missing O atom with 2 H atoms added, near the boundary of amorphous Al₂O₃ on amorphous InGaZn₄O₇, 0.2 Å into the amorphous Al2O3 from interface 1 by r2SCAN (remark: one site in one model; a nearby site is lower; a lower state of another sort isn't counted; a lower structure may be missing; the passivant doesn't stay bonded at the defect; not checked against measurements) => E_bind (>0 if bound) with respect to 2 separate H_i at 6.9 Å inside a-InGaZn₄O₇, EF at the a-InGaZn₄O₇ valence-band maximum -2.25 eV